Calculated properties

* MgCdZn2O4 [I-42m]: GW (G0W0 from HSE06) theoretical band gap 3.4 eV
* Li3NbO3 [Pnma]: r²SCAN atomic volume 9 Å³ per atom